Simulation summary

At the PET-OMat-S (machine-learned potential) level, Ga2Ni2La (space group I4/mmm, tetragonal) shows a volume of 17.8 Å³/atom.
According to HSE06, Al6PdCa (space group P4/mmm, tetragonal) (-1.6% biaxial strain in the (001) plane) has a volume of 19.1 Å³/atom.
At the HSE06 level, BaMo2O4 (space group Imma) shows a volume of 14.6 Å³/atom.
At the PBEsol level, CdPb5S5Se (space group P3m1, trigonal) (-1% uniaxial strain along [0001]) shows a volume of 25.0 Å³/atom.